Computed values

compound & system & method & remark & result \\
\hline
cleavage of one Al–Br bond in adsorbed Al(CH$_{3}$CH(CH$_{2}$)CH$_{3}$)Br$_{2}$ to give adsorbed Al(CH$_{3}$CH(CH$_{2}$)CH$_{3}$)Br and Br on Al-terminated Al$_{3}$Ta(110) & - & harmonic transition-state theory on r²SCAN+rVV10//rev-vdW-DF2 & the same calculation in rev-vdW-DF2 missed its lab check on barriers & decadic logarithm of the forward rate coefficient in s⁻¹ at 200 °C 8.7; decadic logarithm of the forward rate coefficient in s⁻¹ at 300 °C 9.4; decadic logarithm of the forward rate coefficient in s⁻¹ at 400 °C 9.8; log10(k$_{rev}$/s⁻¹) at 300 °C, per site at unit coverages 12.2; log10 of the reaction probability per incident gas molecule at 300 °C 0.0 \\
cyclo[CH(SiH$_{2}$)CHCHCHCH]* → cyclo[CH(SiH)CHCHCHCH]* + H* on Co/Si-terminated CoSi(100) & - & harmonic transition-state theory on RPBE//rev-vdW-DF2 & - & decadic logarithm of the forward rate coefficient in s⁻¹ at 200 °C 10.2; decadic logarithm of the forward rate coefficient in s⁻¹ at 300 °C 10.8; decadic logarithm of the forward rate coefficient in s⁻¹ at 400 °C 11.3 \\
dissociation of adsorbed CH$_{2}$C(O)CHC(CH$_{2}$)O into adsorbed CH$_{2}$C(O)CHC(CH)O and H on Mo(321) & - & harmonic transition-state theory on RPBE//rev-vdW-DF2 & - & decadic logarithm of the forward rate coefficient in s⁻¹ at 200 °C 6.8; decadic logarithm of the forward rate coefficient in s⁻¹ at 300 °C 7.8; decadic logarithm of the forward rate coefficient in s⁻¹ at 400 °C 8.6; log10(k$_{rev}$/s⁻¹) at 300 °C, per site at unit coverages 2.0 \\
Ir(C$_{2}$H$_{4}$)$_{2}$(ads) → Ir(C$_{2}$H$_{4}$)(ads) + C$_{2}$H$_{4}$(ads) on Ir(111) & - & harmonic transition-state theory on rev-vdW-DF2 & this method missed its lab check on barriers & decadic logarithm of the forward rate coefficient in s⁻¹ at 200 °C 10.0; decadic logarithm of the forward rate coefficient in s⁻¹ at 300 °C 10.4; decadic logarithm of the forward rate coefficient in s⁻¹ at 400 °C 10.7; log10(k$_{rev}$/s⁻¹) at 300 °C, per site at unit coverages 8.3 \\
the reaction CH3C(C)CHC(CH2)CH2* + O* → CH3C(C)CC(CH2)CH2* + OH* on Ru(10-15) & - & harmonic transition-state theory on optB88-vdW//rev-vdW-DF2 & the same calculation in rev-vdW-DF2 missed its lab check on barriers & log10 of the forward reaction rate per site in s⁻¹ at unit coverages and 200 °C -2.5; log10 of the forward reaction rate per site in s⁻¹ at unit coverages and 300 °C 0.3; log10 of the forward reaction rate per site in s⁻¹ at unit coverages and 400 °C 2.3; log10(k$_{rev}$/s⁻¹) at 300 °C, per site at unit coverages 4.0 \\
PtF$_{2}$(ad) + H(ad) → PtF(ad) + HF(ad) on PtSi(011) (Si termination, b < a < c) & - & harmonic transition-state theory on rev-vdW-DF2 & this method missed its lab check on barriers; a lower minimum lies just before the saddle; only an estimate, as no saddle converged; further bonds break past the saddle & log10 of the forward reaction rate per site in s⁻¹ at unit coverages and 200 °C 3.8; log10 of the forward reaction rate per site in s⁻¹ at unit coverages and 300 °C 5.4; log10 of the forward reaction rate per site in s⁻¹ at unit coverages and 400 °C 6.5 \\
loss of one N(CH$_{3}$)$_{2}$ ligand from Al(N(CH$_{3}$)$_{2}$)2F* to form Al(N(CH$_{3}$)$_{2}$)F* and N(CH$_{3}$)$_{2}$* on aluminum-terminated RuAl(100) & - & harmonic transition-state theory on optB88-vdW//rev-vdW-DF2 & the same calculation in rev-vdW-DF2 missed its lab check on barriers & decadic logarithm of the forward rate coefficient in s⁻¹ at 200 °C 0.4; decadic logarithm of the forward rate coefficient in s⁻¹ at 300 °C 2.8; decadic logarithm of the forward rate coefficient in s⁻¹ at 400 °C 4.4; log10(k$_{rev}$/s⁻¹) at 300 °C, per site at unit coverages 11.1; log10 of the reaction probability per incident gas molecule at 300 °C 0.0 \\
elementary step Al(CH$_{2}$CHCH$_{2}$)(C$_{2}$H$_{5}$)$_{2}$* → Al(CH$_{2}$CHCH$_{2}$)(C$_{2}$H$_{5}$)* + C$_{2}$H$_{5}$* on RhAl(110) with mixed Al/Rh termination & - & harmonic transition-state theory on rev-vdW-DF2 & this method missed its lab check on barriers & decadic logarithm of the forward rate coefficient in s⁻¹ at 200 °C 11.7; decadic logarithm of the forward rate coefficient in s⁻¹ at 300 °C 12.1; decadic logarithm of the forward rate coefficient in s⁻¹ at 400 °C 12.3; log10 of the reaction probability per incident gas molecule at 300 °C 0.0 \\
dissociation of adsorbed CH$_{3}$CHCH$_{2}$ into adsorbed CH$_{3}$CCH$_{2}$ and H on Co(0001) & - & harmonic transition-state theory on r²SCAN+rVV10//rev-vdW-DF2 & the same calculation in rev-vdW-DF2 missed its lab check on barriers & decadic logarithm of the forward rate coefficient in s⁻¹ at 200 °C 7.3; decadic logarithm of the forward rate coefficient in s⁻¹ at 300 °C 8.3; decadic logarithm of the forward rate coefficient in s⁻¹ at 400 °C 9.1; log10(k$_{rev}$/s⁻¹) at 300 °C, per site at unit coverages 9.2; log10 of the reaction probability per incident gas molecule at 300 °C 0.0 \\
dissociation of adsorbed AlH(CH$_{3}$)Cl into adsorbed AlH(CH$_{3}$) and an adsorbed Cl atom on Al-terminated γ-TiAl(110) & - & harmonic transition-state theory on RPBE//rev-vdW-DF2 & - & decadic logarithm of the forward rate coefficient in s⁻¹ at 200 °C 10.4; decadic logarithm of the forward rate coefficient in s⁻¹ at 300 °C 10.8; decadic logarithm of the forward rate coefficient in s⁻¹ at 400 °C 11.1; log10(k$_{rev}$/s⁻¹) at 300 °C, per site at unit coverages 11.8; log10 of the reaction probability per incident gas molecule at 300 °C 0.0 \\
dissociation of adsorbed SiHCl into adsorbed SiH and an adsorbed Cl atom on Ni-terminated δ-Ni$_{2}$Si(100) (axes b < a < c) & - & harmonic transition-state theory on optB88-vdW//rev-vdW-DF2 & the same calculation in rev-vdW-DF2 missed its lab check on barriers & decadic logarithm of the forward rate coefficient in s⁻¹ at 200 °C 10.0; decadic logarithm of the forward rate coefficient in s⁻¹ at 300 °C 10.4; decadic logarithm of the forward rate coefficient in s⁻¹ at 400 °C 10.8; log10(k$_{rev}$/s⁻¹) at 300 °C, per site at unit coverages 10.2 \\
reaction MoH2Cp2* + H* → MoH2(Cp)* + CpH* on Si-terminated hexagonal MoSi2(10-11) & - & harmonic transition-state theory on r²SCAN+rVV10//rev-vdW-DF2 & the same calculation in rev-vdW-DF2 missed its lab check on barriers; DFT didn't follow the whole path & log10 of the forward reaction rate per site in s⁻¹ at unit coverages and 200 °C -0.4; log10 of the forward reaction rate per site in s⁻¹ at unit coverages and 300 °C 1.9; log10 of the forward reaction rate per site in s⁻¹ at unit coverages and 400 °C 3.5; log10(k$_{rev}$/s⁻¹) at 300 °C, per site at unit coverages -14.8 \\
conversion of surface-bound cyclo[C(CHC)CCHCHCH] to cyclo[C(CHC)CCCHCH] by O adatoms, with OH* as co-product, on Rh(211) & - & harmonic transition-state theory on rev-vdW-DF2 & this method missed its lab check on barriers & log10 of the forward reaction rate per site in s⁻¹ at unit coverages and 200 °C -2.1; log10 of the forward reaction rate per site in s⁻¹ at unit coverages and 300 °C 0.5; log10 of the forward reaction rate per site in s⁻¹ at unit coverages and 400 °C 2.3; log10(k$_{rev}$/s⁻¹) at 300 °C, per site at unit coverages 0.1 \\
SiH$_{2}$F(ads) → SiHF(ads) + H(ads) on Si-terminated IrSi(011) (axes b < a < c) & - & harmonic transition-state theory on RPBE//rev-vdW-DF2 & no saddle, as the path falls straight to the products & decadic logarithm of the forward rate coefficient in s⁻¹ at 200 °C 8.6; decadic logarithm of the forward rate coefficient in s⁻¹ at 300 °C 9.2; decadic logarithm of the forward rate coefficient in s⁻¹ at 400 °C 9.7; log10(k$_{rev}$/s⁻¹) at 300 °C, per site at unit coverages 7.0 \\
CH$_{2}$CH(a) → CH$_{2}$C(a) + H(a) on the (110) face of CsCl-prototype RuSi terminated by both Ru and Si & - & harmonic transition-state theory on rev-vdW-DF2 & this method missed its lab check on barriers & decadic logarithm of the forward rate coefficient in s⁻¹ at 200 °C 11.3; decadic logarithm of the forward rate coefficient in s⁻¹ at 300 °C 11.6; decadic logarithm of the forward rate coefficient in s⁻¹ at 400 °C 11.9; log10(k$_{rev}$/s⁻¹) at 300 °C, per site at unit coverages 10.8 \\
bond-breaking step that turns adsorbed CH$_{3}$CH(CH$_{2}$)NC(CH$_{2}$)N into adsorbed CH$_{3}$C(CH$_{2}$)NC(CH$_{2}$)N plus hydrogen adatom on Ni/Si-terminated NiSi(111) & - & harmonic transition-state theory on rev-vdW-DF2 & this method missed its lab check on barriers; a much lower path may exist & decadic logarithm of the forward rate coefficient in s⁻¹ at 200 °C 1.2; decadic logarithm of the forward rate coefficient in s⁻¹ at 300 °C 3.4; decadic logarithm of the forward rate coefficient in s⁻¹ at 400 °C 4.9; log10(k$_{rev}$/s⁻¹) at 300 °C, per site at unit coverages 2.5 \\
formation of cyclo[CH(SiCl)CHCHCHCH]* and Cl* from cyclo[CH(SiCl$_{2}$)CHCHCHCH]* on the Si termination of MnP-type RhSi(011) (lattice constants b < a < c) & - & harmonic transition-state theory on rev-vdW-DF2 & this method missed its lab check on barriers & decadic logarithm of the forward rate coefficient in s⁻¹ at 200 °C 8.6; decadic logarithm of the forward rate coefficient in s⁻¹ at 300 °C 9.3; decadic logarithm of the forward rate coefficient in s⁻¹ at 400 °C 9.8; log10(k$_{rev}$/s⁻¹) at 300 °C, per site at unit coverages 9.6 \\
the reaction AlH(iPr-amd)* → Al(iPr-amd)* + H* on Al/Ni-terminated NiAl(110) & iPr-amd: N,N'-diisopropylacetamidinate & harmonic transition-state theory on optB88-vdW//rev-vdW-DF2 & the same calculation in rev-vdW-DF2 missed its lab check on barriers & decadic logarithm of the forward rate coefficient in s⁻¹ at 200 °C 12.0; decadic logarithm of the forward rate coefficient in s⁻¹ at 300 °C 12.2; decadic logarithm of the forward rate coefficient in s⁻¹ at 400 °C 12.3; log10(k$_{rev}$/s⁻¹) at 300 °C, per site at unit coverages 11.5 \\
reaction Sc(N(CH3)2)3* → Sc(CH3NCH2)(N(CH3)2)2* + H* on Al/Sc-terminated Al3Sc(111) & - & harmonic transition-state theory on rev-vdW-DF2 & this method missed its lab check on barriers & decadic logarithm of the forward rate coefficient in s⁻¹ at 200 °C 6.7; decadic logarithm of the forward rate coefficient in s⁻¹ at 300 °C 7.8; decadic logarithm of the forward rate coefficient in s⁻¹ at 400 °C 8.6; log10(k$_{rev}$/s⁻¹) at 300 °C, per site at unit coverages 5.9; log10 of the reaction probability per incident gas molecule at 300 °C 0.0 \\
surface reaction Mo(NH$_{2}$)(OH)(ads) → MoO(NH$_{2}$)(ads) + H(ads) on the Mo/N-terminated (001) plane of β-Mo$_{2}$N & - & harmonic transition-state theory on RPBE//rev-vdW-DF2 & the program warned about an electronic state & decadic logarithm of the forward rate coefficient in s⁻¹ at 200 °C 5.4; decadic logarithm of the forward rate coefficient in s⁻¹ at 300 °C 6.8; decadic logarithm of the forward rate coefficient in s⁻¹ at 400 °C 7.7 \\